α-Al2O3 in R-3c, Hf on Al's site next to La on Al's site, charge 0, spin 1/2, about C3 symmetry, nucleus: Al with 6 O at 1.82 to 1.99 Å, 2.89 Å from the atom with the most spin, mean of 3 alike / r²SCAN on HSE06 geometries (remark: the isotropic part lacks core polarization) / ²⁷Al isotropic hyperfine coupling constant: 5.13 MHz / ²⁷Al anisotropic hyperfine constant b (A∥ = a + 2b): 0.41 MHz
tetragonal HfSiO4 in I4_1/amd, (Al_Si + Al_Si) complex, charge -1, spin 1/2, about Cs symmetry, nucleus: Al with 4 O at 1.72 to 1.73 Å, part of the defect, 3.29 Å from the atom with the most spin / HSE06 (remark: this charge is never the stable one; the isotropic part lacks core polarization) / ²⁷Al isotropic hyperfine coupling constant: -3.17 MHz / ²⁷Al anisotropic hyperfine constant b (A∥ = a + 2b): 0.41 MHz
w-AlN, (Ca_Al + Mg_Al) complex, charge +1, spin 3/2, about Cs symmetry, nucleus: Al with 4 N at 1.85 to 1.95 Å, 4.08 Å from the atom with the most spin, mean of 2 alike / HSE06 (remark: a state with opposed spins is lower; the ground state is unsure; the isotropic part lacks core polarization) / ²⁷Al isotropic hyperfine coupling constant: -7.20 MHz / ²⁷Al anisotropic hyperfine constant b (A∥ = a + 2b): 0.31 MHz
bixbyite In2O3 in Ia-3, (Al_In + Ga_In) complex, charge +1, spin 1/2, on the In site with 6 O at a mean 2.18 Å and the In site with 6 O at a mean 2.19 Å, about C1 symmetry, nucleus: Al with 6 O at 1.91 to 2.05 Å, part of the defect, 1.96 Å from the atom with the most spin / PBEsol on HSE06 geometries (remark: the isotropic part lacks core polarization) / ²⁷Al isotropic hyperfine coupling constant: -18.2 MHz / ²⁷Al anisotropic hyperfine constant b (A∥ = a + 2b): 0.64 MHz
rutile TiO2, (Al_Ti + F_O) complex, charge +1, spin 1/2, about C1 symmetry, nucleus: Al with 5 O at 1.85 to 1.94 Å and 1 F at 1.92 Å, part of the defect, 1.94 Å from the atom with the most spin / HSE06 (remark: the isotropic part lacks core polarization) / ²⁷Al isotropic hyperfine coupling constant: -19.8 MHz / ²⁷Al anisotropic hyperfine constant b (A∥ = a + 2b): 1.10 MHz
4H-SiC in P6_3mc, (Al_Si + F_C) complex, 4H polytype, charge +1, spin 1/2, on the hexagonal site of Si and the quasi-cubic site of C, about Cs symmetry, nucleus: Al with 3 C at 1.93 to 1.95 Å and 1 F at 1.95 Å, part of the defect, 3.43 Å from the atom with the most spin / DD-PBE0 on HSE06 geometries (remark: this charge is never the stable one; the isotropic part lacks core polarization) / ²⁷Al isotropic hyperfine coupling constant: 7.29 MHz / ²⁷Al anisotropic hyperfine constant b (A∥ = a + 2b): 3.23 MHz
α-quartz SiO2 in P3_221, (Al_Si + Hf_Si) complex, charge 0, spin 1/2, about C1 symmetry, nucleus: Al with 4 O at 1.68 to 1.79 Å, part of the defect, 1.79 Å from the atom with the most spin / HSE06 (remark: HSE06, which gave the structure, may spread the hole too far; the isotropic part lacks core polarization) / ²⁷Al isotropic hyperfine coupling constant: -28.2 MHz / ²⁷Al anisotropic hyperfine constant b (A∥ = a + 2b): 0.66 MHz
C in Fd-3m, Al on C's site next to Sn on C's site, charge 0, spin 1/2, about Cs symmetry, nucleus: Al with 9 C at 1.76 to 2.25 Å and 1 Sn at 2.32 Å, part of the defect, 1.76 Å from the atom with the most spin / PBEsol on HSE06 geometries (remark: the isotropic part lacks core polarization) / ²⁷Al isotropic hyperfine coupling constant: -30.4 MHz / ²⁷Al anisotropic hyperfine constant b (A∥ = a + 2b): 7.81 MHz